Compound	Space group	Case	Theory	Remark	CBM effective mass [m0]	experiment
hexagonal ordered W₀.₂₅Mo₀.₇₅S₂	P-6m2	+1.5% axial strain in the [11-20] direction	optB88-vdW	doubtful	0.62	-
orthorhombic Nb₂O₅	Pbam	+1% axial strain in the [010] direction	r2SCAN	doubtful	1.06	Nb2O5 (α): electron mass 4 m_e (oxygen-deficient, n-type, Seebeck effect)
tetragonal Sr₂ZrTiO₆	P4/mmm	-	PBEsol	doubtful	0.65	-
tetragonal BaSrOSe	P4/mmm	-	LDA	doubtful	0.36	-
monoclinic ordered Sn₀.₅Si₀.₅O₂	Cc	-1% axial strain in the [100] direction	r2SCAN	-	0.75	-
monoclinic Mg₂CdZnO₄	Pm	under biaxial strain of -0.8% in the (001) plane	revPBE+D3(BJ)	-	0.26	-
Cs4BiNbI12	R-3m	-	r2SCAN	doubtful	1.97	-
tetragonal MgSn₅O₆	P4mm	under biaxial strain of +1.6% in the (001) plane	r2SCAN+D3(BJ)	-	0.37	-
trigonal PbSn₂C₃	P3m1	-	PBE	-	0.04	-
orthorhombic NaBF₄	-	-	r2SCAN	-	0.63	-
alpha-Ga₄GeO₈	-	shear strain of +6.75% between the [010] and [001] directions	r2SCAN	-	0.28	-
tetragonal Zn₄GeSi₃N₈	P-4	-	r2SCAN	-	0.30	-